{"compound": "Ru(0001), with a quarter layer of O in hcp hollows (2×2)", "system": "Cl atom (bonded to Ta, and to Ru of the surface; one of 2 alike) of intact adsorbed TaCl5, coverage 0.99 per nm²", "method": "RPBE ΔSCF on r2SCAN+rVV10 geometries", "remark": "not checked against measurements", "ΔE_B(Cl 2p3/2) + Φ(adsorbate-free surface), relative to the average over 5 Cl bonded to Ta in gaseous TaCl₅ [eV]": -2.01}